Computed values

Task: estimate the r2SCAN ΔSCF on r2SCAN+rVV10 geometries result for a surface N atom (bonded to 2 H, and to O of the adsorbate; accepting an H bond from N, donating an H bond to N; 0.5 Å above the adsorbate-free surface's top heavy atom) beside reacted atomic O (turned into H2NO (with NH2 from the slab, on Ga)) on GaN(10-10), with one NH2 on each top Ga and one H on each top N (coverage 1.01 per nm²) (remark: its lab check passed, but had no case like this; other products may be lower).
Answer: N 1s binding energy (referenced to the vacuum level of the adsorbate-free surface, calibrated to one measured line) 404.24 eV, nitrogen 1s core-electron binding energy shift (ΔCEBE) from the same level in the substrate 3.17 eV, initial-state term of ΔE$_{B}$(N 1s) relative to the substrate line 1.35 eV and final-state term of ΔE$_{B}$(N 1s) relative to the substrate peak 1.82 eV